Calculated properties

ordered Cd₀.₂₅Hg₀.₇₅S₀.₂₅Te₀.₇₅ (space group #38) (+1.6% biaxial strain in the (001) plane) was studied in HISS, where its computed minimum direct band gap equals 0.423 eV. In2Al3P5 (space group I-4m2) (at 1 GPa) was studied in HSE06, where its computed minimum direct band gap equals 2.099 eV. Within PBE0-1/3+SOC, K₂PtO₂ (space group #36) is found to have a computed minimum direct band gap of 5.247 eV. HfSSe (space group #156) (-1.5% biaxial strain in the (0001) plane) was studied in HSE12s, where its computed minimum direct band gap equals 2.395 eV. Within DSH, ZrRuTe (space group F-43m) (+2.4% uniaxial strain along [111]) is found to have a computed minimum direct band gap of 1.384 eV. Within DD-RSH-CAM, Sr2BiNbO6 (space group C2/m) is found to have a computed minimum direct band gap of 3.792 eV. zinc-blende lanthanum nitride was studied in r2SCAN, where its computed minimum direct band gap equals 2.509 eV. NaAgSe (space group #67) was studied in HSE06, where its computed minimum direct band gap equals 3.370 eV.